MACE-MPA-0 (machine-learned potential) gives MnRh5Co2 (I4/mmm) a bulk elastic modulus of 213 GPa. SevenNet-l3i5 (machine-learned potential) gives Hf4Fe3Pt (Pmmm) a bulk elastic modulus of 169 GPa. PET-OMat-S (machine-learned potential) gives Ag4CuIn3 (P2/m) a bulk elastic modulus of 65 GPa. SG4 gives Cd3Hg3Se5Te (P3m1) a bulk elastic modulus of 49 GPa. GGA-PBEsol predicts that ScHfNi4Si2 (Amm2) has a bulk elastic modulus of 175 GPa. BEEF-vdW gives hcp krypton (at 1.5 GPa) a bulk elastic modulus of 11 GPa. When Kr (fcc, Fm-3m) at ambient pressure is measured, the bulk modulus is 3.5 GPa. GGA-PBEsol gives Mg3GeS2Se2 (Cmmm) a bulk elastic modulus of 71 GPa. GGA-PBEsol gives Ba2ScAgO4 (P4/mmm) a bulk elastic modulus of 92 GPa. DFT-LDA predicts that dhcp palladium (remark: doubtful: the differences between the cells may be largely numerical noise or rounding) has a bulk elastic modulus of 226 GPa. When Pd (fcc, Fm-3m) is measured, the bulk modulus is 180 GPa. GGA-PBEsol predicts that LaPt3B (P4mm) has a bulk elastic modulus of 186 GPa. GGA-PBEsol gives Sc2SbS (R-3m) a bulk elastic modulus of 88 GPa. EAM (force field) gives FeCo3 (P63/mmc) a bulk elastic modulus of 171 GPa. r²SCAN gives CsRbCdFeH6 (P3m1) a bulk elastic modulus of 24 GPa. MACE-MPA-0 (machine-learned potential) predicts that Ba3ScSn2O9 (P-3m1) has a bulk elastic modulus of 127 GPa. GGA-PBEsol predicts that V5NiSi2 (P-4m2) has a bulk elastic modulus of 211 GPa. GGA-PBEsol predicts that AISe (R-3m) has a bulk elastic modulus of 74 GPa. When AgInSe2 (chalcopyrite, I-42d) is measured, the bulk modulus is 42 GPa. GGA-PBEsol predicts that LuGaO3 (Imma) has a bulk elastic modulus of 184 GPa. r²SCAN gives Ga2AlN2P (Imm2) a bulk elastic modulus of 145 GPa. MACE-MPA-0 (machine-learned potential) gives Lu2GeO2 (I4/mmm) a bulk elastic modulus of 69 GPa. PET-OMat-S (machine-learned potential) predicts that Zr3Ti2VNi2 (C2) has a bulk elastic modulus of 113 GPa. r²SCAN predicts that Ca3In2As4 (C2/m) has a bulk elastic modulus of 45 GPa. HSE predicts that PdAgZnAl (F-43m) has a bulk elastic modulus of 127 GPa. HSEsol gives ScTa2Ga4 (I4/mmm) a bulk elastic modulus of 146 GPa. GGA-PBEsol predicts that TaPt6Ga (P4/mmm) has a bulk elastic modulus of 262 GPa.